According to r²SCAN on HSE06 geometries, Rh on the Al site (Rh_Al) in α-alumina (space group No. 167) (charge -3, spin 1/2, about C1 symmetry, nucleus: O with 4 Al at 1.85 to 2.00 Å, 2.97 Å from the atom with the most spin) (remark: this charge is never the stable one) has an oxygen-17 quadrupole coupling constant (QCC) of 2.11 MHz and a net unpaired spin inside the atomic Voronoi polyhedron of 0.024 electrons.

At the r²SCAN level, an added Mg atom in a-SiCN:H (H content 21 at.%) (mean over the most stable site of each cell) (remark: not checked against measurements; the glass is a bond-switching model; the guest binds to a flaw of the glass in some cells; a charge between them is left out, as it didn't stay on the guest) shows a (+2/0) CTL above the VBM of 1.07 eV.

According to r²SCAN+rVV10, wurtzite Al0.67Sc0.33N with Hf on 4.17% of the cation sites and C on 4.17% of the anion sites (stress-free, one quasi-random Al30Sc16Hf2C2N46 cell, lowest unconstrained path found for polarization reversal in 48 formula units) (remark: not checked against measurements) has an energy barrier to polarisation reversal, ΔE_b of 59.3 meV per formula unit.

At the r²SCAN level, an O atom (bonded to 3 Ga; 3.04 Å from the defect) at an O vacancy holding one H (charge +1; as H on metal; the missing O was bonded to 3 Ga; nearest metals Ga at 1.9 Å, Ga at 2.1 Å, Ga at 2.4 Å, Ga at 3.4 Å and Ga at 3.6 Å) in In-Ga-O in the amorphous phase (In:Ga at. ratio 1:5) (remark: not checked against measurements; a learned potential made the glass; includes a lasting rearrangement of the glass; without the cell's charged background, about 0.2 eV higher per unit of positive charge; with the core hole its sign may differ) shows an initial-state O 1s binding energy relative to the average for oxygen in the defect-free film of 0.46 eV and a defect-induced initial-state shift in the O 1s binding energy of the same atom of 0.11 eV.